Computed values

With r²SCAN+rVV10 on rescaled rev-vdW-DF2 geometries, we obtain for niobium incorporated at one Si lattice site 2.7 Å beneath the IrSi(011) surface (Si-terminated) (indices refer to a cell with b < a < c) (remark: the same calculation in rev-vdW-DF2 missed its lab check on pure metals; a whole plane shifted sideways, so it may depend on the slab's size; reference state: a whole plane shifted sideways, so it may depend on the slab's size) an energy of the impurity at this site relative to the same kind of site 4.5 Å deep (negative means more stable here) of -0.39 eV.